DFT-PBE predicts that Ni2Ga3 (P-3m1) (+2% biaxial strain in the (0001) plane) has a computed VBM–CBM gap of 0.00 eV.